Calculated properties

Within scalar-relativistic ωB97M-V, an isolated pair of neutral Ar and Pt atoms (lowest electronic state found, relative to the separate atoms) (remark: not checked against measurements) is found to have an interaction energy ΔE_int at 0.7 Å of 636.7 eV, an interaction energy ΔE_int at 0.8 Å of 379.7 eV and an interaction energy ΔE_int at 0.9 Å of 229.8 eV.